Calculated properties

## amorphous Ga-Zn oxide (Ga:Zn = 5:1), Zn atom (bonded to 4 O; 2.92 Å from the defect) at an O vacancy (charge +2; the missing O was bonded to 1 Ga and 2 Zn; nearest metals Ga at 2.3 Å, Zn at 2.9 Å, Ga at 2.9 Å, Zn at 2.9 Å and Ga at 3.3 Å)
HSE06 on r2SCAN geometries results
remark: such values missed their lab check; a learned potential made the glass; the sign means little, as η is near 1
⁶⁷Zn quadrupolar coupling constant C_Q: -24.0 MHz

## amorphous In-Ga-Zn oxide (In:Ga:Zn = 1:1:2), Zn atom (bonded to 4 O; 3.95 Å from the defect) at an O vacancy holding one H (charge -1; as H on metal; the missing O was bonded to 2 Ga and 1 Zn; nearest metals Ga at 1.6 Å, Zn at 2.0 Å, In at 3.0 Å, Zn at 3.2 Å and Zn at 3.4 Å)
HSE06 on r2SCAN geometries results
remark: such values missed their lab check; a learned potential made the glass; it may ionize in a larger cell; metals trap two of the electrons, and in HSE06 such forms are almost never as stable as charge +1; includes a lasting rearrangement of the glass
⁶⁷Zn quadrupolar coupling constant C_Q: -16.3 MHz

## amorphous 4:2:3 indium-gallium-zinc oxide, Zn atom (bonded to 4 O and 1 H; to 4 O without the defect; 2.01 Å from the defect) at interstitial H (charge -1; as H on metal; nearest metals Zn at 1.6 Å, Zn at 2.0 Å, Ga at 2.5 Å, In at 3.2 Å and In at 3.2 Å)
HSE06 on r2SCAN geometries results
remark: such values missed their lab check; a learned potential made the glass; usually not the lowest form at this charge
⁶⁷Zn quadrupolar coupling constant C_Q: 11.4 MHz

## a-InGaZnO4 (low density, 5.24 g/cc), Zn atom (bonded to 4 O; 3.59 Å from the defect) at an O vacancy (charge 0; the missing O was bonded to 2 In and 1 Zn; nearest metals In at 1.6 Å, In at 1.7 Å, Zn at 2.2 Å, Ga at 3.2 Å and Zn at 3.3 Å)
r2SCAN meta-GGA results
remark: such values missed their lab check; a learned potential made the glass
⁶⁷Zn quadrupolar coupling constant C_Q: 24.4 MHz
electric-field-gradient (EFG) asymmetry η: 0.40

## amorphous 2:1:1 indium-gallium-zinc oxide, Zn atom (bonded to 4 O; 3.15 Å from the defect) at an O vacancy (charge 0; the missing O was bonded to 4 In; nearest metals In at 1.9 Å, In at 2.2 Å, In at 2.6 Å, In at 2.7 Å and Zn at 3.2 Å)
r2SCAN meta-GGA results
remark: such values missed their lab check; a learned potential made the glass; the sign means little, as η is near 1
⁶⁷Zn quadrupolar coupling constant C_Q: 27.2 MHz
electric-field-gradient (EFG) asymmetry η: 0.93

## In-Zn-O in the amorphous phase (In:Zn at. ratio 1:5), Zn atom (bonded to 4 O; 2.75 Å from the defect) at interstitial H (charge -1; as H on metal; nearest metals Zn at 1.6 Å, Zn at 1.7 Å, Zn at 2.7 Å, Zn at 2.8 Å and In at 2.8 Å)
HSE06 on r2SCAN geometries results
remark: such values missed their lab check; a learned potential made the glass; usually not the lowest form at this charge
⁶⁷Zn quadrupolar coupling constant C_Q: 21.4 MHz

## In-Zn-O in the amorphous phase (In:Zn at. ratio 2:1), Zn atom (bonded to 4 O at 1.86 to 2.17 Å), quenched structure 2, no defects
LAK on r2SCAN geometries results
remark: such values missed their lab check; a learned potential made the glass
⁶⁷Zn quadrupolar coupling constant C_Q: 44.3 MHz

## amorphous 4:1:1 indium-gallium-zinc oxide, Zn atom (bonded to 5 O at 1.92 to 2.16 Å), quenched structure 2, no defects
HSE06 on r2SCAN geometries results
remark: such values missed their lab check; a learned potential made the glass
⁶⁷Zn quadrupolar coupling constant C_Q: -19.8 MHz

## amorphous 1:3:2 indium-gallium-zinc oxide, Zn atom (neighbours O at 1.91, 1.98 and 2.05 Å; H at 1.65 Å; nearest metal Ga at 3.03 Å; 1.65 Å from the defect) at interstitial H (charge -1; as H on metal; nearest metals Zn at 1.7 Å, Zn at 1.7 Å, Zn at 2.4 Å, Zn at 3.1 Å and In at 3.1 Å)
r2SCAN meta-GGA results
remark: such values missed their lab check; a learned potential made the glass; usually not the lowest form at this charge; the sign means little, as η is near 1
⁶⁷Zn quadrupolar coupling constant C_Q: -20.2 MHz
electric-field-gradient (EFG) asymmetry η: 1

## amorphous 1:2:1 indium-gallium-zinc oxide, Zn atom (neighbours O at 1.88, 1.99, 2.05 and 2.10 Å; nearest metal Ga at 2.92 Å; 3.76 Å from the defect) at interstitial H (charge +1; as a hydroxyl; nearest metals Ga at 2.4 Å, Ga at 2.4 Å, Ga at 2.7 Å, Ga at 2.8 Å and Ga at 3.2 Å)
HSE06 on r2SCAN geometries results
remark: such values missed their lab check; a learned potential made the glass; includes a lasting rearrangement of the glass
⁶⁷Zn quadrupolar coupling constant C_Q: -23.5 MHz
electric-field-gradient (EFG) asymmetry η: 0.78

## amorphous In-Ga-Zn oxide (In:Ga:Zn = 3:1:2), Zn atom (bonded to 5 O; 3.46 Å from the defect) at an O vacancy holding two H (charge +2; as one H on metal and a hydroxyl; the missing O was bonded to 2 In and 1 Ga; nearest metals In at 2.1 Å, In at 2.4 Å, Ga at 2.4 Å, Ga at 3.2 Å and Zn at 3.5 Å)
HSE06 on r2SCAN geometries results
remark: such values missed their lab check; a learned potential made the glass
⁶⁷Zn quadrupolar coupling constant C_Q: 22.2 MHz

## Ga-Zn-O in the amorphous phase (Ga:Zn at. ratio 1:2), Zn atom (bonded to 4 O; 3.33 Å from the defect) at an O vacancy holding two H (charge +2; as one H on metal and a hydroxyl; the missing O was bonded to 1 Ga and 3 Zn; nearest metals Ga at 1.9 Å, Zn at 1.9 Å, Zn at 2.1 Å, Zn at 2.8 Å and Zn at 3.3 Å)
LAK on r2SCAN geometries results
remark: such values missed their lab check; a learned potential made the glass; the sign means little, as η is near 1
⁶⁷Zn quadrupolar coupling constant C_Q: 17.1 MHz

## In-Zn-O in the amorphous phase (In:Zn at. ratio 1:2), Zn atom (bonded to 4 O; 3.43 Å from the defect) at interstitial H (charge -1; as a hydroxyl; nearest metals Zn at 2.5 Å, Zn at 2.5 Å, Zn at 2.6 Å, Zn at 2.6 Å and In at 2.7 Å)
LAK on r2SCAN geometries results
remark: such values missed their lab check; a learned potential made the glass; it may ionize in a larger cell; metals trap two of the electrons, and in HSE06 such forms are almost never as stable as charge +1
⁶⁷Zn quadrupolar coupling constant C_Q: 31.8 MHz

## In-Zn-O in the amorphous phase (In:Zn at. ratio 1:3), Zn atom (bonded to 4 O; 3.29 Å from the defect) at an O vacancy (charge +2; the missing O was bonded to 4 In; nearest metals In at 2.2 Å, In at 2.5 Å, In at 2.6 Å, In at 2.6 Å and Zn at 2.9 Å)
HSE06 on r2SCAN geometries results
remark: such values missed their lab check; a learned potential made the glass
⁶⁷Zn quadrupolar coupling constant C_Q: -10.5 MHz

## Ga-Zn-O in the amorphous phase (Ga:Zn at. ratio 2:1), Zn atom (bonded to 4 O; 3.75 Å from the defect) at an O vacancy holding one H (charge +1; as H on metal; the missing O was bonded to 3 Ga; nearest metals Ga at 1.8 Å, Ga at 2.0 Å, Ga at 2.3 Å, Ga at 3.3 Å and Zn at 3.4 Å)
HSE06 on r2SCAN geometries results
remark: such values missed their lab check; a learned potential made the glass
⁶⁷Zn quadrupolar coupling constant C_Q: -10.1 MHz

## In-Zn-O in the amorphous phase (In:Zn at. ratio 1:1), Zn atom (bonded to 5 O; 3.73 Å from the defect) at an O vacancy (charge +2; the missing O was bonded to 3 In and 1 Zn; nearest metals Zn at 2.1 Å, In at 2.4 Å, In at 2.6 Å, In at 2.7 Å and Zn at 2.8 Å)
r2SCAN meta-GGA results
remark: such values missed their lab check; a learned potential made the glass
⁶⁷Zn quadrupolar coupling constant C_Q: 20.2 MHz
electric-field-gradient (EFG) asymmetry η: 0.30

## amorphous In-Ga-Zn oxide (In:Ga:Zn = 2:1:2), Zn atom (bonded to 4 O; 2.91 Å from the defect) at interstitial H (charge -1; as a hydroxyl; nearest metals Ga at 2.4 Å, Zn at 2.4 Å, Zn at 2.6 Å, Zn at 2.7 Å and Zn at 2.9 Å)
HSE06 on r2SCAN geometries results
remark: such values missed their lab check; a learned potential made the glass; metals trap two of the electrons, and in HSE06 such forms are almost never as stable as charge +1; includes a lasting rearrangement of the glass
⁶⁷Zn quadrupolar coupling constant C_Q: -20.5 MHz

## Ga-Zn-O in the amorphous phase (Ga:Zn at. ratio 1:5), Zn atom (bonded to 4 O; 2.60 Å from the defect) at interstitial H (charge -1; as a hydroxyl; nearest metals Zn at 2.5 Å, Zn at 2.5 Å, Zn at 2.6 Å, Zn at 2.6 Å and Zn at 3.1 Å)
r2SCAN meta-GGA results
remark: such values missed their lab check; a learned potential made the glass; metals trap two of the electrons, and in HSE06 such forms are almost never as stable as charge +1; includes a lasting rearrangement of the glass
⁶⁷Zn quadrupolar coupling constant C_Q: 28.4 MHz
electric-field-gradient (EFG) asymmetry η: 0.50

## amorphous Ga-Zn oxide (Ga:Zn = 1:1), Zn atom (bonded to 5 O; to 4 O without the defect; 2.44 Å from the defect) at interstitial H (charge -1; as a hydroxyl; nearest metals Ga at 2.4 Å, Zn at 2.4 Å, Ga at 2.7 Å, Ga at 2.8 Å and Ga at 2.8 Å)
HSE06 on r2SCAN geometries results
remark: such values missed their lab check; a learned potential made the glass; metals trap two of the electrons, and in HSE06 such forms are almost never as stable as charge +1; includes a lasting rearrangement of the glass
⁶⁷Zn quadrupolar coupling constant C_Q: 22.3 MHz

## amorphous 5:1:6 indium-gallium-zinc oxide, Zn atom (bonded to 4 O; to 5 O without the defect; 2.57 Å from the defect) at an O vacancy (charge +2; the missing O was bonded to 2 In and 2 Zn; nearest metals Zn at 1.9 Å, In at 2.2 Å, In at 2.3 Å, Zn at 2.6 Å and Ga at 3.2 Å)
r2SCAN meta-GGA results
remark: such values missed their lab check; a learned potential made the glass
⁶⁷Zn quadrupolar coupling constant C_Q: 24.9 MHz
electric-field-gradient (EFG) asymmetry η: 0.88

## amorphous In-Ga-Zn oxide (In:Ga:Zn = 1:3:6), Zn atom (bonded to 4 O at 1.92 to 2.15 Å), defect-free, quenched sample 4
r2SCAN meta-GGA results
remark: such values missed their lab check; a learned potential made the glass
⁶⁷Zn quadrupolar coupling constant C_Q: 25.0 MHz
electric-field-gradient (EFG) asymmetry η: 0.67

## amorphous In-Ga-Zn oxide (In:Ga:Zn = 2:2:1), Zn atom (bonded to 4 O; 3.82 Å from the defect) at interstitial H (charge -1; as H on metal; nearest metals Zn at 1.9 Å, In at 1.9 Å, In at 2.1 Å, In at 3.2 Å and In at 3.3 Å)
LAK on r2SCAN geometries results
remark: such values missed their lab check; a learned potential made the glass; usually not the lowest form at this charge
⁶⁷Zn quadrupolar coupling constant C_Q: -6.2 MHz

## amorphous In-Ga-Zn oxide (In:Ga:Zn = 1:1:4), Zn atom (bonded to 4 O; 3.51 Å from the defect) at interstitial H (charge -1; as H on metal; nearest metals Zn at 1.7 Å, Zn at 1.7 Å, In at 2.8 Å, Ga at 3.0 Å and Zn at 3.4 Å)
LAK on r2SCAN geometries results
remark: such values missed their lab check; a learned potential made the glass; usually not the lowest form at this charge
⁶⁷Zn quadrupolar coupling constant C_Q: 20.5 MHz

## amorphous 10:1:1 indium-gallium-zinc oxide, Zn atom (bonded to 4 O at 1.98 to 2.15 Å), quenched structure 1, no defects
r2SCAN with semicore states results
remark: such values missed their lab check; a learned potential made the glass
⁶⁷Zn quadrupolar coupling constant C_Q: 25.6 MHz